Calculated properties

Mg2Sn3S3Se2 (No. 166) / PET-MAD-S 1.6 (machine-learned potential) / polycrystalline shear modulus in the Voigt-Reuss-Hill approximation 31.61 GPa / Hill Young's modulus E_H 80.67 GPa / elastic stiffness c11 93.96 GPa / elastic stiffness c12 37.51 GPa / elastic stiffness c13 44.51 GPa / elastic stiffness c33 100.4 GPa
rock-salt LaAs (Fm-3m) / DFT-PBEsol / polycrystalline shear modulus in the Voigt-Reuss-Hill approximation 41.56 GPa / Hill Young's modulus E_H 104.4 GPa / elastic stiffness c11 168.0 GPa / elastic stiffness c12 23.00 GPa / elastic stiffness c44 28.13 GPa / maximum zone-centre vibrational frequency of the computational cell 153.6 1/cm
TiCo4Ag3 (No. 139) / PET-OMat-S (machine-learned potential) / polycrystalline shear modulus in the Voigt-Reuss-Hill approximation 51.17 GPa / Hill Young's modulus E_H 135.2 GPa / elastic stiffness c11 178.1 GPa / elastic stiffness c12 116.6 GPa / elastic stiffness c13 103.5 GPa / elastic stiffness c33 142.7 GPa
Ba2CuIn (No. 225) / PET-OMAD-S (machine-learned potential) / polycrystalline shear modulus in the Voigt-Reuss-Hill approximation 5.42 GPa / Hill Young's modulus E_H 15.13 GPa / elastic stiffness c11 26.61 GPa / elastic stiffness c12 23.23 GPa / elastic stiffness c44 11.18 GPa / Voigt-Reuss-Hill Poisson ratio ν_VRH 0.397
CaGa2S2Se2 (No. 66) / SevenNet-l3i5 (machine-learned potential) / polycrystalline shear modulus in the Voigt-Reuss-Hill approximation 19.04 GPa / Hill Young's modulus E_H 48.07 GPa / Voigt-Reuss-Hill Poisson ratio ν_VRH 0.263 / polycrystalline longitudinal elastic wave velocity v_l 3.894 km/s / polycrystalline shear wave velocity 2.209 km/s / elastic Debye temperature θ_D 252.1 K
BaSrMgAs2 (No. 36) / PET-OMAD-S+D3(BJ) (machine-learned potential) / polycrystalline shear modulus in the Voigt-Reuss-Hill approximation 25.48 GPa / Hill Young's modulus E_H 63.28 GPa / Voigt-Reuss-Hill Poisson ratio ν_VRH 0.242 / polycrystalline longitudinal elastic wave velocity v_l 3.991 km/s / polycrystalline shear wave velocity 2.329 km/s / elastic Debye temperature θ_D 252.6 K
Nb2VAu2 (I4/mmm) / MACE-MPA-0 (machine-learned potential) / polycrystalline shear modulus in the Voigt-Reuss-Hill approximation 46.36 GPa / Hill Young's modulus E_H 127.1 GPa / elastic stiffness c11 212.4 GPa / elastic stiffness c12 157.7 GPa / elastic stiffness c13 137.3 GPa / elastic stiffness c33 196.8 GPa
Mg5SeS2Te2 (No. 44) / PET-MAD-S 1.6 (machine-learned potential) / polycrystalline shear modulus in the Voigt-Reuss-Hill approximation 17.58 GPa / Hill Young's modulus E_H 46.69 GPa / maximum zone-centre vibrational frequency of the computational cell 365.2 1/cm / mixing energy relative to Mg5Se3Te2 and Mg5S3Te2 in the Imm2 structure 0.858 meV atom⁻¹ / Voigt-Reuss-Hill Poisson ratio ν_VRH 0.328 / polycrystalline longitudinal elastic wave velocity v_l 4.670 km/s